Computed values

InGa2AlAsSb3 (Cm) by DFT (r2SCAN) -> mean atomic volume 28.8 Å³/atom
trigonal Ti2ZrS4Se2 (P3m1) by DFT (LDA) -> mean atomic volume 19.3 Å³/atom